First-principles data

We ran PBE on ordered Ge₀.₂₅Si₀.₇₅ [P3m1] (-0.8% [0001] uniaxial strain) and found that its V/N is 21.1 Å³/atom.
We ran rev-vdW-DF2 on LaTiAl₄ [P6/mmm] and found that its V/N is 20.0 Å³/atom.